Simulation summary

Crystal & Symmetry & Method & Result \\
\hline
CaLaTc4Si4 & P4/mmm & a learned potential, quasi-harmonic to first order, on a structure that the potential relaxed and DFT didn't & thermal expansion coefficient along the c axis at room temperature from a machine-learned potential 16.7 ppm/K \\
BaTlP & P63/mmc & r2SCAN+rVV10 & E_f -0.7 eV atom⁻¹ \\